First-principles data

We ran CCSD(T)//ωB97X-D3(BJ) on the gas-phase dissociative ionization e⁻ + SiOF(OH) → SiOF⁺ + OH + 2 e⁻ (remark: not checked against measurements) and found that its thermochemical threshold at 0 K is 15.38 eV.
We ran r2SCAN+rVV10 on P42/nmc-phase ZrO2 whose cation sites are 6.25% La and whose O sites are 1.56% vacant, the vacancies compensating the dopant (ε_xx = ε_yy = +2% referred to the polar phase's (111) plane, this phase's own lowest-energy orientation, one SQS realization, Zr30La2O63) (remark: this method missed its lab check; the tetragonal cell is distorted, and is tetragonal only on average) and found that its tr(ε^S)/3 (static, relative) is 38.0, its static relative permittivity perpendicular to the film plane, strain held fixed, 4-fold axis inclined about 55° to the normal is 29.0, its minimum principal value of the static relative permittivity tensor at fixed strain is 21.0, its intermediate principal static dielectric constant at constant strain is 34.4 and its largest principal static ε_r at constant strain is 58.7.
We ran rev-vdW-DF2 on NiO(dmap) adsorbed on Ni(111) (dmap: 1-dimethylamino-2-propoxide) (remark: this method missed its lab check) and found that its formation energy with Ni(s), CH4(g), H2O(g), NH3(g) and H2(g) as reference species is 3.74 eV.
We ran scalar-relativistic ωB97M-V on an isolated neutral Ge–Ag atom pair (lowest electronic state found, head-on collision, vs. center-of-mass energy) (remark: not checked against measurements) and found that its apsis of the collision at 1000 eV is 0.632 Å and its apsis of the collision at 3000 eV is 0.4566 Å.
We ran transition-state theory on rev-vdW-DF2//r2SCAN+rVV10 on W(CO)6 adsorbed on a full inhibitor layer of butanethiol (bound by BuSH → C4H9S* + ½ H2; 5.6 per nm²) on clean TiN(100) (1.78 nm² surface unit cell, gas-phase pressure of 10 Pa) (remark: not checked against measurements; its electronic state is in doubt; the reference layer relaxed to a lower form; with estimated vibrations) and found that its log10 θ_eq of the intact molecule at 250 °C, neglecting reactions is -11.1.
When a surface N atom (bonded to 2 H and Si, and to In of the adsorbate; donating an H bond to N; level with the adsorbate-free surface's top heavy atom) beside intact adsorbed InMe3 on β-Si3N4(0001) surface with 6.0 NH2 and 6.0 NH groups per nm² (adsorbed at a surface density of 0.67 × 10¹⁴ per cm²) is calculated with r2SCAN+rVV10, the interatomic distance between bonded N and H atoms is 1.02 Å, the interatomic distance between bonded N and Si atoms is 1.76 Å, the substrate–adsorbate bond distance d(N–In) is 2.37 Å and the H···N distance as donor D in D–H···N is 2.05 Å.
When the reaction O-[C6H11]* + MoCl5 → O-MoCl4* + [C6H11]Cl at a full inhibitor layer of 3-hexyne (bound by hexyne + H* → C6H11*; 2.5 per nm²), less one molecule per cell, on amorphous HfO2 with 6.7×10¹⁴ OH/cm² (1.19 nm² surface unit cell, gas-phase pressure of 10 Pa) is calculated with transition-state theory on HSE06-D3(BJ)//r2SCAN+rVV10 (remark: not checked against measurements; one patch of a glass that a learned potential made; with estimated vibrations), the log10 of the net rate per site in s⁻¹ at 250 °C, for this reaction in the absence of competing ones is -11.7, the log10 of the net rate per site in s⁻¹ at 400 °C, for this reaction in the absence of competing ones is -6.3 and the log10 of the net rate per site in s⁻¹ at 550 °C, for this reaction in the absence of competing ones is -4.5.
When the reaction GeH3SiH3(g) → GeH2SiH3* + H* (dissociative adsorption) at two bonded surface atoms (bare Si and bare Si) on otherwise H-covered Si(110) (1.25 nm² cell) is calculated with HSE06-D3(BJ)//r2SCAN+rVV10 with a CCSD(T) cluster correction (remark: not checked against measurements), the energy change on reactant adsorption (adsorbed minus separated) is -0.52 eV and the ΔE_rxn (separated reactants → product) is -2.67 eV.
We ran RPBE//rev-vdW-DF2 on Al(N(CH3)2)Cl* → AlCl* + N(CH3)2* on the Al-terminated Al3Ta(110) surface and found that its energy barrier for the surface reaction from the adsorbed initial state is 1.07 eV.
When the band of the bend of CH bonded to two C (mixed with the C-C stretch of CH bonded to two C; the 3rd highest in wavenumber of 7 such; one mode per cell) at the reacting site after the step O-H* + SiPh(OMe)3 → O-SiPh(OMe)2* + MeOH on (101)-oriented alpha-cristobalite SiO2 with 4.9 Q3 Si-OH surface sites per nm² (cell covering 1.6 square nanometres) is calculated with r2SCAN+rVV10 (remark: the product may have lower forms), the participation of the named motion in the band is 45 %.
We ran RPBE on rescaled r2SCAN geometries on a free-standing 0.61 nm thick (001) film of tetragonal TiAl [P4/mmm, no. 123] (3 atomic monolayers, Al termination top and bottom, 4-atom cell indexing) (remark: this method missed its lab check on elements' work functions) and found that its workfunction ϕ is 3.90 eV.
When Ta(NH)Cl4_ad + H_ad → Ta(NH)Cl3_ad + HCl_ad on TaN(10-11) (ε phase, N-terminated) is calculated with harmonic transition-state theory on optB88-vdW//rev-vdW-DF2 (remark: the same calculation in rev-vdW-DF2 missed its lab check on barriers; a bond is so stretched that an adsorbate may be little more than its pieces; the barrier may be far too high, as the path may not begin at the reactant's lowest pose; only an estimate, as no saddle converged; a reactant or product has no intact minimum), the base-10 logarithm of the per-site forward rate constant in s⁻¹ at 200 °C and unit coverages is -13.2, the base-10 logarithm of the per-site forward rate constant in s⁻¹ at 300 °C and unit coverages is -8.6 and the base-10 logarithm of the per-site forward rate constant in s⁻¹ at 400 °C and unit coverages is -5.4.
When the reaction MoO2Cl2* + Si* → MoO2Cl* + SiCl* on Si-terminated tetragonal MoSi2(112) precovered with 16.9 Si per nm² (1.24 nm² of surface per periodic cell) is calculated with harmonic transition-state theory on rev-vdW-DF2 (remark: this method missed its lab check on clean surfaces' barriers; the surface itself rearranges; the layer rearranges into a lower form than its reference; the layer has a lower arrangement that the search missed; the barrier may be too low, as DFT didn't follow the whole path; DFT didn't follow the whole path; may be too fast, as any rise to the separated fragments isn't counted), the base-10 logarithm of the per-site forward rate constant in s⁻¹ at 200 °C and unit coverages is 10.0, the base-10 logarithm of the per-site forward rate constant in s⁻¹ at 300 °C and unit coverages is 10.3 and the base-10 logarithm of the per-site forward rate constant in s⁻¹ at 400 °C and unit coverages is 10.5.
When orthorhombic Co3C [Pnma, no. 62] is calculated with rev-vdW-DF2 (remark: not checked against measurements), the harmonic ΔG of formation at 200 °C is 0.075 eV per atom, the harmonic ΔG of formation at 300 °C is 0.072 eV per atom and the harmonic ΔG of formation at 400 °C is 0.070 eV per atom.
When the electron-impact fragmentation of GeH2(C2H4) gas into the cation GeH(C2H4)⁺ and the atomic anion H⁻ is calculated with ωB97M-V//ωB97X-D3(BJ) (remark: not checked against measurements), the thermochemical threshold at 0 K is 8.90 eV.
We ran r2SCAN (VASP) on Si on Al's site at the intrinsic stacking fault on (111) in cubic AlSb [F-43m, no. 216] (charge state +1) (remark: not checked against measurements; uncertain by about 0.005 eV from the potential step across the fault) and found that its dopant segregation energy at the site closest to the fault plane, taken from the side of the polar fault with the lower dopant energy, negative values meaning segregation is favored is 0.009 eV and its dopant segregation energy at the most favorable site near the fault, taken from the side of the polar fault with the lower dopant energy, negative values meaning segregation is favored is 0.000 eV.